Simulation summary

PBEsol with spin-orbit coupling, self-consistent predicts that PtPd2Fe3 [Cmmm] has a self-consistent anisotropy constant K in PBEsol of 3.15 MJ/m³ and a self-consistent anisotropy energy per magnetic atom in PBEsol of 0.541 meV. PBEsol with spin-orbit coupling, self-consistent predicts that BaCr2ReO6 [P6322] has a self-consistent anisotropy constant K in PBEsol of 11.63 MJ/m³ and a self-consistent anisotropy energy per magnetic atom in PBEsol of 3.514 meV.